Computed values

Ru₃AlSi₂ (space group P3̄m1, trigonal) | DFT-PBEsol | E_mix (ref. RuAl and RuSi, both Pm3̄m) -62.74 meV per atom | Poisson's ratio from the Hill-averaged bulk and shear moduli 0.293 | speed of sound (longitudinal, polycrystalline) 7.094 km s⁻¹ | v_t (polycrystal) 3.840 km s⁻¹ | Debye temperature from elastic wave velocities 550.1 K